{"compound": "Fe1 Pt4 Zn1", "space_group": "#123", "method": "AM05", "calculated band-gap energy [eV]": 0.00}
{"compound": "Ga3Al3N5P", "space_group": "Pmm2", "system": "-1% uniaxial strain along [010]", "method": "r²SCAN-L", "reflectance (589 nm) [%]": 18.59, "optical constant n at 589 nm": 2.513, "absorption index k at 589 nm": 0.076, "optical constant n at 193 nm": 2.549, "absorption index k at 193 nm": 1.916}